Computed values

Nb₈V₂Mo in C2/m was studied in HSE03, where its density of states within about 0.4 eV of the Fermi energy equals 1.119 states/eV per atom. Within DFT (r2SCAN), As substituting for Ge (next to 2 Ge and 8 Ti) in Ti4TaGe3 in C2/c (1 in 12) is found to have a density of states within about 0.4 eV of the Fermi energy of 0.742 states/eV per atom. Mn substituting for Ta in TaMoN in P4/nmm (1 in 8) was studied in TASK, where its density of states within about 0.4 eV of the Fermi energy equals 0.255 states/eV per atom, its spin polarisation of the electronic states near the Fermi level equals 9.19 %, its total spin magnetic moment of the cell equals 4.455 μB and its largest on-site spin moment equals 4.256 μB. Within HSE12, C incorporated on the N sublattice in dicalcium nitride in R3̄m (1/16 substitution) is found to have a density of states within about 0.4 eV of the Fermi energy of 0.210 states/eV per atom. A neutral B vacancy in CrCoB in Fmmm (36-atom cell) was studied in DFT (r2SCAN) (remark: doubtful), where its density of states within about 0.4 eV of the Fermi energy equals 0.693 states/eV per atom, its spin polarisation of the electronic states near the Fermi level equals -12.55 %, its total spin magnetic moment of the cell equals 17.61 μB and its largest on-site spin moment equals 1.527 μB. Within N12, Nb incorporated on the vanadium sublattice in ZrV₂B₂ in I4/mmm (1/10 substitution) is found to have a density of states within about 0.4 eV of the Fermi energy of 0.523 states/eV per atom. Within r²SCAN+SOC, Zr incorporated on the Ca sublattice (next to 8 In, 3 Pt and 2 Sn) in Ca₂Pt₂In₃Sn in Cm (1/8 substitution) is found to have a density of states within about 0.4 eV of the Fermi energy of 0.351 states/eV per atom. Within hybrid DFT (HSE06), a neutral Pd vacancy (4-fold site) in Ca₂RhPd₃Ge₄ in P4̄m2 (40-atom supercell) is found to have a density of states within about 0.4 eV of the Fermi energy of 0.334 states/eV per atom. FeIr3 in Pm-3m was studied in vdW-DF, where its density of states within about 0.4 eV of the Fermi energy equals 1.276 states/eV per atom and its spin polarisation of the electronic states near the Fermi level equals 14.43 %. Within hybrid DFT (HSE06), a neutral H interstitial in Hf2NbAl in Cmcm (32-atom cell) is found to have a density of states within about 0.4 eV of the Fermi energy of 0.670 states/eV per atom. Au substituting for Ir (site 1 of 2) in Ti6Ir7Al16 in Fm-3m (1 in 7) was studied in HISS, where its density of states within about 0.4 eV of the Fermi energy equals 0.262 states/eV per atom. Fe substituting for Ga (next to 4 N) in Ga2AlN2P in P3m1 (1 in 8) was studied in TASK, where its density of states within about 0.4 eV of the Fermi energy equals 0.160 states/eV per atom, its spin polarisation of the electronic states near the Fermi level equals -70.74 %, its total spin magnetic moment of the cell equals 4.382 μB and its largest on-site spin moment equals 3.777 μB. Within hybrid DFT (HSE06), Mg2CeSi2 in P4/mmm is found to have a density of states within about 0.4 eV of the Fermi energy of 0.274 states/eV per atom, a spin polarisation of the electronic states near the Fermi level of 0.96 % and a largest on-site spin moment of 0.975 μB. V₈N in P4₂/mnm was studied in DFT (r2SCAN), where its density of states within about 0.4 eV of the Fermi energy equals 0.994 states/eV per atom. Within DFT (PBEsol), CoCuF₆ in R3̄ (remark: doubtful) is found to have a density of states within about 0.4 eV of the Fermi energy of 0.676 states/eV per atom, a spin polarisation of the electronic states near the Fermi level of -50.39 % and a largest on-site spin moment of 2.506 μB. Within DFT (LDA), Ta₂NbMoSe₈ in P6̄m2 is found to have a density of states within about 0.4 eV of the Fermi energy of 0.550 states/eV per atom. Mn substituting for Cu in Ni2CuIn2 in P-3m1 (1 in 6) was studied in HISS, where its density of states within about 0.4 eV of the Fermi energy equals 0.325 states/eV per atom, its spin polarisation of the electronic states near the Fermi level equals -0.91 %, its total spin magnetic moment of the cell equals 4.747 μB and its largest on-site spin moment equals 4.324 μB. Within OFR2, HfNb2Mo8 in C2/m is found to have a density of states within about 0.4 eV of the Fermi energy of 0.603 states/eV per atom. Li₂CuAs in P3̄m1 was studied in PBEsol+D3(BJ), where its density of states within about 0.4 eV of the Fermi energy equals 0.080 states/eV per atom. Mn incorporated on the Co sublattice in HfCo₂Al₅ in I4/mmm (1/8 substitution) was studied in HSE03, where its density of states within about 0.4 eV of the Fermi energy equals 0.282 states/eV per atom, its spin polarisation of the electronic states near the Fermi level equals -11.57 %, its total spin magnetic moment of the cell equals 9.427 μB and its largest on-site spin moment equals 3.646 μB. Y5Ag2In in I4/mcm was studied in DFT (PBEsol), where its density of states within about 0.4 eV of the Fermi energy equals 1.231 states/eV per atom. Within DFT (r2SCAN), Si substituting for Ge in Sc4Ge2O in I4/mmm (1 in 10) is found to have a density of states within about 0.4 eV of the Fermi energy of 0.751 states/eV per atom. Within DFT (PBEsol), a neutral Ta vacancy (17-fold site) in Ta₅BGe₃ in P6₃/mcm (36-atom supercell) is found to have a density of states within about 0.4 eV of the Fermi energy of 0.407 states/eV per atom. Ti2PtNiAl2 in P-6m2 was studied in HSEsol, where its density of states within about 0.4 eV of the Fermi energy equals 0.560 states/eV per atom. Fe₅BrO₈ in Pmm2 (pair in the far arrangement) was studied in r²SCAN+rVV10 (remark: doubtful: the cell isn't fully relaxed), where its density of states within about 0.4 eV of the Fermi energy equals 0.383 states/eV per atom, its spin polarisation of the electronic states near the Fermi level equals -76.34 %, its total spin magnetic moment of the cell equals 33.82 μB and its largest on-site spin moment equals 3.991 μB. Within hybrid DFT (HSE06), a neutral Ni vacancy (next to 1 Ni and 11 Pt) in Pt13Ni3 in Amm2 (32-atom cell) (remark: doubtful: the run may have ended in a false, metastable or unconverged electronic or spin state) is found to have a density of states within about 0.4 eV of the Fermi energy of 0.625 states/eV per atom, a spin polarisation of the electronic states near the Fermi level of -17.44 %, a total spin magnetic moment of the cell of 14.84 μB and a largest on-site spin moment of 1.483 μB. Within DFT (LDA), Mn substituting for Ge (site 1 of 2) in Pd2Ge in P31m (1 in 9) is found to have a density of states within about 0.4 eV of the Fermi energy of 0.346 states/eV per atom, a spin polarisation of the electronic states near the Fermi level of 12.69 %, a total spin magnetic moment of the cell of 4.664 μB and a largest on-site spin moment of 3.807 μB. L10 AuCu in P4/mmm was studied in rev-vdW-DF2, where its density of states within about 0.4 eV of the Fermi energy equals 0.295 states/eV per atom. Within DFT (PBEsol), As incorporated on the Nb sublattice (8-fold site) in pentaniobium trisilicide in P6₃/mcm (1/20 substitution) is found to have a density of states within about 0.4 eV of the Fermi energy of 0.706 states/eV per atom. Ag₃Al in C2/c was studied in r²SCAN+D4, where its density of states within about 0.4 eV of the Fermi energy equals 0.273 states/eV per atom. Within optPBE-vdW, Mo incorporated on the Hf sublattice (13-fold site) in Hf₆CoGa₂ in P6̄2m (5.56% Mo-doped) is found to have a density of states within about 0.4 eV of the Fermi energy of 0.953 states/eV per atom. VCr₂C₂ in Cmc2₁ was studied in DFT (PBEsol), where its density of states within about 0.4 eV of the Fermi energy equals 0.719 states/eV per atom and its energy relative to the composition-weighted average of Cr₃C₂ and V₃C₂ in their Cmcm forms equals -13.52 meV per atom.